Simulation summary

PBEsol gives Ge2As2STe4 (Cm, no. 8) (remark: doubtful: it includes the strain energy of another functional's geometry) a formation energy of 0.0 eV per atom. HSEsol gives an ultrathin sheet of WSe2 an electron affinity of 3.4 eV. optB88-vdW gives CoV2 (Fm-3m) a formation energy of 0.3 eV per atom. PET-OMat-S (machine-learned potential) predicts that In2GaAlN4 (Fmm2) has a volume of 13 Å³ per atom.